First-principles data

1. zinc-blende GaAs (space group F-43m), interstitial O, charge -2, no free-carrier scattering, 1e20 defects/cm³: HSE06 (partly with r2SCAN force constants) + T-matrix and Boltzmann transport (remark: the same calculation in r2SCAN missed its lab check on dopants that give free carriers; the defect's scattering is probably a little low) average phonon-defect scattering rate at 0.5 THz due to force-constant changes only 0.060 ns⁻¹, average phonon-defect scattering rate at 1 THz due to force-constant changes only 1.1 ns⁻¹, average phonon-defect scattering rate at 1.5 THz due to force-constant changes only 8.6 ns⁻¹, average phonon-defect scattering rate at 2 THz due to force-constant changes only 78 ns⁻¹, average phonon-defect scattering rate at 3 THz due to force-constant changes only 66 ns⁻¹, average phonon-defect scattering rate at 4 THz due to force-constant changes only 70 ns⁻¹